Calculated properties

## hexagonal Au3Ag (space group #194), (0001) surface, 9.6 Å film
SevenNet-l3i5 (machine-learned potential) results
surface formation energy: 0.6 J/m2

## CoPt2Ni2Si4 (space group P3m1), (11-20) surface, 3.9 Å film
r²SCAN results
surface formation energy: 1.6 J/m2